{"formula": "KCrP2O7", "sg": "C2", "xc": "DFT-PBEsol", "magnetization M [μB/atom]": 0.27}
{"formula": "MnFeCo", "sg": "Fmm2", "xc": "DFT-PBE", "magnetization M [μB/atom]": 0.00}